InSb (indium antimonide), As-for-Sb substitution, under the most favourable growth conditions for the dopant, Δμ_As = -0.32 eV and Δμ_Sb = 0 eV relative to the elemental phases by r²SCAN+rVV10 with HSE06 band edges (remark: an unsure finite-size correction; not checked against measurements) => defect formation energy ΔH$_{D}$,q (q = 0, E$_{F}$ = E$_{V}$) 0.14 eV, formation energy for E$_{F}$ in the middle of the band gap 0.14 eV
H-terminated Si$_{0.5}$Ge$_{0.5}$(100)-(2×1) (one H per dimer atom), Br atom (bonded to Si of the surface) of reacted Br2 (split into Br (on Ge) and Br (on Si)), adsorption density 0.82 nm⁻² by r²SCAN ΔSCF on r²SCAN+rVV10 geometries (remark: not checked against measurements; one random arrangement of the alloy; other products may be lower) => Br 3d5/2 binding energy shift relative to Br bonded to Br in gas-phase Br$_{2}$ -3.44 eV, Br 3d5/2 core-level shift in the initial-state approximation (referenced to Br bonded to Br in gas-phase Br$_{2}$) -1.27 eV, final-state term of the Br 3d5/2 CLS (ref. Br bound to Br in gas-phase Br$_{2}$) -2.17 eV
pair of neutral Mn and Sr atoms in vacuum, lowest electronic state found, unrestricted calculation by scalar-relativistic r²SCAN => ⟨S**2⟩ at r = 2 Å 4.28, ⟨S**2⟩ at r = 2.2 Å 4.67, ⟨S**2⟩ at r = 2.4 Å 5.02, ⟨S**2⟩ at r = 2.6 Å 9.16, ⟨S**2⟩ at r = 2.8 Å 9.26, ⟨S**2⟩ at r = 3 Å 9.34
Ba/Nb co-substituted Pca2₁ ZrO$_{2}$ (Ba on 3.12% of cation sites, Nb on 6.25% of cation sites), no applied stress, random alloy modelled by one Zr$_{29}$Nb$_{2}$BaO$_{64}$ SQS, single-domain, axis convention: 1 the longest axis, 3 parallel to P on the fluorite-referenced branch by r²SCAN+rVV10 (remark: not checked against measurements) => piezoelectric strain constant d$_{33}$ -3.1 pm/V, piezoelectric strain constant d$_{31}$ -4.3 pm/V, piezoelectric strain constant d$_{32}$ -3.1 pm/V, piezoelectric strain constant d$_{15}$ -2.9 pm/V, piezoelectric strain constant d$_{24}$ 10.7 pm/V, film piezoelectric modulus d33,f under substrate clamping, along c -5.42 pm/V
In-Ga-Zn oxide (amorphous, 2:1:1 metal atomic ratio), In atom (bonded to 5 O; 2.65 Å from the defect) at interstitial H (charge +1; as a hydroxyl; nearest metals In at 2.6 Å, In at 2.7 Å, In at 2.7 Å, Zn at 2.8 Å and Ga at 3.2 Å) by r2SCAN (remark: not checked against measurements; a learned potential made the glass; without the cell's charged background, about 0.2 eV higher per unit of positive charge; with the core hole its sign may differ) => In 1s binding energy shift in the initial-state approximation, relative to the In mean in the pristine film 0.66 eV, change in the atom's initial-state In 1s binding energy on introducing the defect 0.40 eV
HfO$_{2}$($\bar{1}$11) (monoclinic, hydroxylated, terminal OH 2.3/nm², bridging OH 2.3/nm²), band of the antisymmetric C-H stretch of CH2 bonded to C and Zn (one mode per cell) at the reacting site after the step O-H* + ZnEt2 → O-ZnEt* + C2H6, slab model with a cell area of 1.3 nm² by PBEsol (remark: the product may have lower forms) => mean length of the bonds involved in the stretch 1.104 Å
aqueous half-reaction [RuO(H2O)5]²⁺ + e⁻ ⇌ [Ru(OH)2(H2O)4]⁺ by PBE0-D3(BJ)/SMD//B3LYP-D4 with no outer waters and a literature proton hydration energy (remark: the same calculation in ωB97M-V/SMD missed its lab check; the method's mean absolute error on like measurements is 0.38 V) => standard-state reduction potential referenced to SHE 0.99 V
the gas-phase dissociative ionization e⁻ + Si(nPr)(OMe)2 → Si(OMe)2⁺ + nPr + 2 e⁻ by ωB97M-V//ωB97X-D3(BJ) (remark: not checked against measurements) => 0 K thermochemical threshold energy 10.01 eV